First-principles data

HSE06 gives Al2CaP2 (space group R-3m, No. 166) a calculated band gap of 0.8 eV.

r2SCANh gives Lu15InO16Se8 (space group Cm) a calculated band gap of 2.5 eV.

r2SCAN predicts that Ga2Mg6Sr (space group P4/mmm, No. 123) has a calculated band gap of 0.0 eV.

r2SCAN+rVV10 predicts that B4VY (space group Pbam, No. 55) has a calculated band gap of 0.0 eV.